At the EV93 level, Cs2MnBr6 (#225) (remark: doubtful) shows a directionally averaged hole effective mass (harmonic mean) of 1.763 mₑ.
At the DFT (PBEsol) level, Ba5SnS6 (#12) (remark: doubtful) shows a directionally averaged hole effective mass (harmonic mean) of 1.696 mₑ.
According to DFT (PBEsol), BeCdSn2P4 (#82) has a directionally averaged hole effective mass (harmonic mean) of 0.176 mₑ, a G_VRH of 38.62 GPa, a Hill Young's modulus E_H of 98.16 GPa, a C11 of 104.3 GPa, a C12 of 54.05 GPa and a C13 of 54.09 GPa.
At the HSE12 level, ordered In0.5Al0.5P0.25Sb0.25As0.5 (#35) shows a directionally averaged hole effective mass (harmonic mean) of 0.195 mₑ and a formation energy referenced to the Cmm2 phases of In2Al2PAs3 and In2Al2PSb3 of 19.39 meV per atom.
According to DFT (r2SCAN), Li4Ge2S3O3 (P1) has a directionally averaged hole effective mass (harmonic mean) of 0.822 mₑ and a formation energy referenced to the Imm2 phases of Li2GeO3 and Li2GeS3 of 147.8 meV per atom.
According to BEEF-vdW, Sr2B4SnPbS12 (#2) (remark: doubtful) has a directionally averaged hole effective mass (harmonic mean) of 0.875 mₑ.
At the HSE06+D3 level, a sheet of SnPtO4 (C2/m) (3 layers) (remark: doubtful) shows a directionally averaged hole effective mass (harmonic mean) of 2.814 mₑ.
According to WC, SnCd3Se4 (I-42m) has a directionally averaged hole effective mass (harmonic mean) of 0.749 mₑ.
According to r²SCAN+D4, MgAg2SiS4 (#121) has a directionally averaged hole effective mass (harmonic mean) of 1.157 mₑ.
At the r²SCAN+D3(BJ) level, BiNO4 (#39) (remark: doubtful) shows a directionally averaged hole effective mass (harmonic mean) of 4.102 mₑ.
According to r²SCAN+D3(BJ), AlOCl (aluminum oxide chloride) (#29) has a directionally averaged hole effective mass (harmonic mean) of 1.616 mₑ.
At the rVV10 level, YBiO2I2 (P4mm) shows a directionally averaged hole effective mass (harmonic mean) of 0.665 mₑ, a G_VRH of 21.86 GPa, a Hill Young's modulus E_H of 54.86 GPa, a C11 of 111.2 GPa and a C12 of 35.77 GPa.
According to hybrid DFT (HSE06), TlNO2 (thallous nitrite) (#152) (remark: doubtful) has a directionally averaged hole effective mass (harmonic mean) of 1.321 mₑ.
At the HLE17 level, ordered Al0.5In0.5SiS3 (#149) shows a directionally averaged hole effective mass (harmonic mean) of 2.746 mₑ.
At the r²SCAN+D3(BJ)+SOC level, ordered Hg0.5Zn0.5S (#31) (remark: doubtful) shows a directionally averaged hole effective mass (harmonic mean) of 0.303 mₑ.
According to DFT (PBEsol), K2TlAgH4 (#44) has a directionally averaged hole effective mass (harmonic mean) of 0.361 mₑ, a G_VRH of 15.82 GPa, a Hill Young's modulus E_H of 38.26 GPa, a highest Gamma-point phonon wavenumber of the calculated cell of 1376 cm^-1, a median of the optical transition energies of 3.033 eV and a ν (Hill average) of 0.209.
According to hybrid DFT (HSE06), ordered Ba0.5Sr0.5CaZnN2 (#38) has a directionally averaged hole effective mass (harmonic mean) of 0.676 mₑ, a G_VRH of 30.83 GPa, a Hill Young's modulus E_H of 80.66 GPa, a formation energy referenced to the I4mm phases of SrCaZnN2 and BaCaZnN2 of 12.05 meV per atom, a ν (Hill average) of 0.308 and an aggregate compressional wave velocity V_P of 5.050 km/s.
According to MS2, a two-dimensional structure of LiScI4 (#12) (1-layer slab) (remark: doubtful) has a directionally averaged hole effective mass (harmonic mean) of 0.731 mₑ.
At the TASK level, Ba2Ca2SbBiS (#107) (remark: doubtful) shows a directionally averaged hole effective mass (harmonic mean) of 0.361 mₑ.
According to DFT (PBEsol), SrV2O6 (strontium metavanadate) (#12) has a directionally averaged hole effective mass (harmonic mean) of 1.500 mₑ, a G_VRH of 44.15 GPa, a Hill Young's modulus E_H of 109.2 GPa, a ν (Hill average) of 0.237 and an aggregate compressional wave velocity V_P of 5.590 km/s.
According to DFT (r2SCAN), ordered Al0.5Ga1.5GeO5 (#8) (remark: doubtful) has a directionally averaged hole effective mass (harmonic mean) of 1.719 mₑ.
According to DFT (LDA), ordered Ga0.2Al0.8As0.4Sb0.6 (#119) has a directionally averaged hole effective mass (harmonic mean) of 0.158 mₑ.
According to r²SCAN+D3(BJ)-ATM, ordered ZrIBr0.25Cl0.75 (#1) has a directionally averaged hole effective mass (harmonic mean) of 1.115 mₑ and a formation energy referenced to the Cm phases of ZrICl and ZrIBr of 1.291 meV per atom.
At the r²SCAN+rVV10 level, a two-dimensional structure of AlSiTe (#166) (1-layer slab) shows a directionally averaged hole effective mass (harmonic mean) of 2.632 mₑ.